Calculated properties

1. α-cristobalite SiO2(101) with 4.9 single silanols per nm², reaction O-Hf(C5H5)(NMe2)2* + H2O → O-Hf(NMe2)2(OH)* + CpH (co-reactant's ligand exchange; following O-H* + HfCp(NMe2)3 → O-Hf(C5H5)(NMe2)2* + HNMe2; the grafted Hf is bonded to one O of the surface), 1.63 nm² cell: transition-state theory on ωB97M-V//r²SCAN+rVV10 (remark: r2SCAN+rVV10 missed its lab check on barriers; a higher saddle may lie on the way) log10(k/s⁻¹) from the adsorbed state at 300 °C 4.0, log10(k/s⁻¹) from the adsorbed state at 400 °C 5.4
2. clean Si(001)-2×1, reaction SiH3Cl(g) → SiH2Cl* + H* (dissociative adsorption) at neighbouring atoms of two dimers in one row (bare Si and bare Si), 2.36 nm² cell: transition-state theory on HSE06-D3(BJ)//r²SCAN+rVV10 (remark: r2SCAN+rVV10 missed its lab check on barriers; the path was followed in a higher electronic state) log10(k/s⁻¹) from the adsorbed state at 800 °C 10.9, log10(k/s⁻¹) from the adsorbed state at 1000 °C 11.1